- Sr₂SeBr₂, chlorine-on-bromine substitution in a sheet, 1 of 14 replaced: r2SCAN+D3(BJ) (remark: doubtful) electron affinity 3.1 eV
- orthorhombic InAlBP₃ (Imm2), (010) facet, 7.4 Å thick layer: HSEsol electron affinity 4.7 eV
- monoclinic IrSbP (P2₁/c), (010) facet, 12.3 Å thick layer: TPSS electron affinity 4.7 eV
- rhombohedral Cd₂Zn₃S₂Se₃ (R3m), (11-20) facet, 6.0 Å thick layer: r2SCAN+D4 electron affinity 3.7 eV
- NbS₂Br₂, iodine-on-bromine substitution in a sheet, 1 of 12 replaced: WC electron affinity 4.0 eV
- rhombohedral InBP₂ (R3m), (11-20) facet, 9.1 Å thick layer: GGA-PBEsol electron affinity 4.4 eV
- InSb₃Se₄Te₂, atomically thin sheet: r²SCAN (remark: doubtful) electron affinity 4.9 eV
- monoclinic SnCl₂ (C2/m), atomically thin sheet, 1 layer thick: LDA electron affinity 4.2 eV
- monoclinic CuBSSe (Cc), (010) facet, 10.8 Å thick layer: r2SCAN+SOC electron affinity 3.9 eV
- trigonal InGaTe₂ (P-3m1), atomically thin sheet, 3 monolayers: LDA (remark: doubtful) electron affinity 4.5 eV
- rhombohedral CsBiSTe (R3m), (11-20) facet, 10.9 Å thick layer: LDA electron affinity 2.8 eV
- monoclinic ScAlO₃ (P2₁/m), (010) facet, 6.5 Å thick layer: r²SCAN electron affinity 1.5 eV
- trigonal InAlAs₂ (P3m1), (11-20) facet, 16.6 Å thick layer: LDA electron affinity 4.2 eV
- monoclinic Hg₂Zn₃Se₃Te₂ (Cm), (010) facet, 6.3 Å thick layer: N12-SX electron affinity 3.6 eV
- Ge2AlTaO6 (R3), sheet, 2 layers: HSE06 (remark: doubtful) electron affinity 2.7 eV
- Ge6SiC (Cm), (010) surface, 3.8 Å film: r²SCAN electron affinity 4.3 eV
- InAl2P2As (Cm), (010) surface, 8.0 Å film: HSEsol electron affinity 4.0 eV
- HfSn3S4Se4 (Cm), sheet, 2 layers: rVV10 (remark: doubtful) electron affinity 6.0 eV
- In2ZrI6 (R-3), sheet, 2 layers: r²SCAN electron affinity 4.2 eV
- tetragonal Be₂Zn₃SSe₄ (I-4m2), (100) facet, 7.6 Å thick layer: GGA-PBEsol electron affinity 3.4 eV
- monoclinic Mo₃S₅Te (Cm), atomically thin sheet, 2 monolayers: HSE06+D3 (remark: doubtful) electron affinity 3.5 eV
- Y₂Ge₃N₄O₃, (100)-oriented film, film thickness ~8 Å, plane indexed on the ordered lattice, As replacing the outermost N atoms: MS-B86bl electron affinity 4.8 eV
- Cd₂HgTe₃, (010)-oriented film, ~14 Å thick ({110} of the parent cubic lattice): TASK electron affinity 3.6 eV
- monoclinic InAlSe₂ (C2/c), (001) facet, 17.2 Å thick layer: HSEsol electron affinity 4.0 eV